Computed values

crystal, system, theory, remark, ligand-uptake reaction energy [eV]
fluorinated (-111) surface of monoclinic ZrO2 with 18.0 F atoms per nm², "reaction Zr(NMe2)* + F* + HNMe2(g) → Zr(NMe2)2* + HF(g) at a top Zr atom (originally bonded to already come out onto the surface, 6.4 Å from its site, and has 6 F), reconstructed surface, 1.33 nm² cell", rev-vdW-DF2//r2SCAN+rVV10, "not checked against measurements; includes a rearrangement of the surface; the surface has many rebuilt forms, and lower ones may exist; the surface is metastable, as it has a lower form", 0.92